First-principles data

Crystal & Case & Theory & Remark & Mean La nearest-neighbour bond length [Å] & Length of the shortest bond to lanthanum [Å] & Largest first-shell La–neighbor separation [Å] & La displacement from the substitutional site [Å] & Average nearest-neighbor distance of the replaced atom in the undoped crystal [Å] & Mean Δa/a0 (free cell) [%] \\
\hline
beta-Ga₂O₃ (C2/m) containing 1.6×10²¹ lanthanum atoms per cubic centimeter in place of 4.17% of its gallium atoms & periodic array of neutral dopants, site beside 6 O, at the undoped r2SCAN lattice, site symmetry m & DFT (r2SCAN) & not checked against measurements & 2.333 & 2.219 & 2.433 & 0.34 & 1.998 & 0.983 \\